First-principles data

ordered BeSn0.5Si0.5P2 (I-4) / PET-OMat-S+D3(BJ) (machine-learned potential) / average volume per atom 18 Å³ per atom
intermetallic Ni2CuAl4 (10-11) surface (R-3m), d_slab = 10.4 Å / MACE-MPA-0 (machine-learned potential) / surface energy per unit area 1.7 J/m2
ZrRuIrAl (F-43m), neutral Zr vacancy, 32-atom cell, from the pure elements / SevenNet-l3i5 (machine-learned potential) / formation energy E_f 3.2 eV
Na6TeSeH2 (Fm-3m) / DFT-HSE06 / bulk modulus K 30 GPa
ZrOTe (P4/nmm), substitutional antimony on the tellurium site, sublattice concentration 1/8 / DFT (LDA) (remark: doubtful: it includes the strain energy of another functional's geometry) / ΔE_sub 1.3 eV
Hg6Zn3Cd3Se4Te8 (C2) / Stillinger-Weber (force field) / polycrystalline shear modulus in the Voigt-Reuss-Hill approximation 18.85 GPa / E_Hill 50.09 GPa / highest Γ-point phonon frequency of the simulation cell 293.9 1/cm / ΔE_mix vs. Pmm2 Hg3Zn3Se2Te4 and Pmm2 Hg3Cd3Se2Te4 1.563 meV atom⁻¹ / Poisson's ratio from the Hill-averaged bulk and shear moduli 0.329 / longitudinal acoustic velocity (polycrystalline average) 3.242 km/s
MgAg2SiS4 (I-42m), neutral Ag-on-Mg antisite, 32-atom cell, from the pure elements / PET-OMat-S+D3(BJ) (machine-learned potential) / formation energy E_f 2.8 eV
Y5InSe4 (yttrium indium selenide) (I4/m), (100) face, d_slab = 9.2 Å / DFT-PBEsol / calculated energy gap 0.0 eV
MnCoGe (P63/mmc), (10-10) surface, 3.5 Å film / HISS (remark: doubtful) / work function Φ 4.6 eV
intermetallic LaYCo4 (Pmmm), substitutional rhodium on the cobalt site (site 2 of 2), sublattice concentration 1/16 / AM05 (remark: doubtful: it includes the strain energy of another functional's geometry) / ΔE_sub -0.7 eV
Y3Ge2 (yttrium germanide) (P4/mbm), (100) face, d_slab = 3.8 Å / DFT-PBEsol / work function Φ 3.1 eV
Zr3C2 (zirconium carbide) (R-3m), (11-20) face, d_slab = 9.9 Å / SevenNet-l3i5 (machine-learned potential) / surface energy per unit area 2.2 J/m2
Ca2Rh3As (calcium rhodium arsenide) (R-3m), substitutional gold on the rhodium site, sublattice concentration 1/12 / DFT-r2SCAN / near-Fermi-level density of states (DOS, window half-width ≈ 0.4 eV) 0.471 states/eV per atom
intermetallic Sc8FeCu2 (110) surface (C2/m), d_slab = 13.4 Å / DFT (LDA) / calculated energy gap 0.0 eV
intermetallic V10Mn (100) surface (C2/m), d_slab = 13.7 Å / r2SCAN+rVV10 / work function Φ 4.0 eV
MnHgSe2 (manganese mercury selenide) (P63/mmc) / DFT (LDA) / near-Fermi-level density of states (DOS, window half-width ≈ 0.4 eV) 0.451 states/eV per atom / spin polarisation near the Fermi level -34.35 % / largest single-site spin moment (m_max) 2.856 μB